Calculated properties

Compound, Space group, System, Functional, Remark, Magnetic moment per atom [Bohr magnetons per atom]
CoUPbBaO6, "I-4m2, no. 119", -, PBEsol+SOC, -, 0.09
AlFe7, "I4/mmm, no. 139", +1.2% (001) biaxial strain, DFT-HSE06, -, 2.33
CuCo2, "P-3m1, no. 164", -, DFT (LDA), -, 1.02
VRbOI4, "C2/m, no. 12", -, optB88-vdW, -, 0.12
InNiCoSb, "Pmma, no. 51", -, PBEsol+SOC, -, 0.16
NiCo3Pd3, "I4mm, no. 107", -, DFT-r2SCAN, -, 1.07
FePt4Zn, P4/mmm, "-4.5% biaxial strain in the (001) plane, other dimensions held", DFT (LDA), -, 0.49
Cu3Ni4, "I4/mmm, no. 139", at the lattice parameters of Zn4Cu3, DFT-HSE06, doubtful: it relaxed to a cell whose proportions differ from the given one's by over 8%, 0.50